DFT results

When CsBeTiTe3 (#11) is calculated with r²SCAN+rVV10, the nearest neighbours (Be–Te) is 2.43 Å, the nearest neighbours (Ti–Te) is 2.73 Å and the nearest neighbours (Cs–Te) is 3.77 Å.

When Na3CoGa3O8 (#166) is calculated with r²SCAN+U, the effective density of valence states at 300 K is 3.1e+20 per cm³, the distance to the next valence band of its spin is 0.00 eV and the distance to the valence top of the other spin is 0.15 eV.